DFT results

formula  symmetry  theory  result
hexagonal titanium monosulfide  P-6m2  HSE06 hybrid DFT  calculated band gap 0.00 eV
YSc4Ru5  P4/mmm  r2SCAN meta-GGA  small-sphere absorption in water over the 400–700 nm range 16 μm²/μm³; small-sphere absorption in water over the 700–1350 nm range 9.5 μm²/μm³
Li3Cd2RuO6  C2/m  r2SCAN meta-GGA  E_form -1.55 eV per atom
monoclinic Al(HPO4)(H2PO4)·4H2O  P21  HSE06 hybrid DFT  calculated band gap 7.67 eV